Simulation summary

Cu₂HgSSe₂ [#36], (110)-oriented surface by DFT (r2SCAN) → surface energy 0.34 J/m²